Calculated properties

## TiNiGe half-Heusler
MACE-MPA-0 (machine-learned potential) results
lowest optical-branch frequency at the BZ center (negative for an imaginary mode): 219.0 cm⁻¹

## Ta5Mo [P4/mmm]
PET-OMat-S (machine-learned potential) results
lowest optical-branch frequency at the BZ center (negative for an imaginary mode): 52.05 cm⁻¹

## MgZn₄O₅ [No. 71]
GGA-PBEsol results
lowest optical-branch frequency at the BZ center (negative for an imaginary mode): 116.7 cm⁻¹

## YScIn₂N₄ [No. 119]
GGA-PBEsol results
lowest optical-branch frequency at the BZ center (negative for an imaginary mode): 132.2 cm⁻¹
ε∞ (isotropic average): 9.656
static refractive index n(0) averaged over directions: 3.107

## AsSeCl [C2/m]
PET-OMat-S+D3(BJ) (machine-learned potential) results
lowest optical-branch frequency at the BZ center (negative for an imaginary mode): 63.60 cm⁻¹

## CoPt₈ [No. 139]
MACE-MPA-0 (machine-learned potential) results
lowest optical-branch frequency at the BZ center (negative for an imaginary mode): 79.53 cm⁻¹

## LaRuNiGa₂ [No. 129]
MACE-MPA-0 (machine-learned potential) results
lowest optical-branch frequency at the BZ center (negative for an imaginary mode): 11.93 cm⁻¹

## AgMnSe₂ [No. 160]
PET-OMat-S (machine-learned potential) results
remark: not the ground state
lowest optical-branch frequency at the BZ center (negative for an imaginary mode): 42.91 cm⁻¹